With DFT (PBEsol), we obtain for monoclinic GeSiN2O (Cm, monoclinic) (biaxial ε∥ = -0.5%, (001) plane) (remark: doubtful) a hole mass (harmonic mean over directions) of 3.247 m_e.
Calculations on orthorhombic InB3N4 (Imm2, orthorhombic) with r2SCAN+rVV10 (remark: doubtful) yield a hole mass (harmonic mean over directions) of 0.535 m_e.